{"formula": "β-Ga2O3", "sg": "C2/m", "case": "Ir on Ga's site, charge +2, spin 1, on the Ga site with 6 O at a mean 2.00 Å, about Cs symmetry, nucleus: Ga with 6 O at 1.91 to 2.11 Å, 3.13 Å from the atom with the most spin, mean of 2 alike", "xc": "r2SCAN on HSE06 geometries", "CQ(⁶⁹Ga) [MHz]": 13.4, "Voronoi spin population of the atom [electrons]": -0.002}